DFT results

YCrOTe2 in C2/m, at 600 K
functional: r2SCAN
median free path ℓ of the phonons that carry heat: 9.2 nm
median speed of heat-carrying phonons: 2.0 km/s
median phonon scattering time for heat-carrying modes: 4.7 ps